DFT results

* Ca4SnP (space group P4/mmm), point defect Ca_Sn^{×}, cell size N_atoms = 24: r2SCAN density of states within about 0.4 eV of the Fermi energy 0.541 states/eV per atom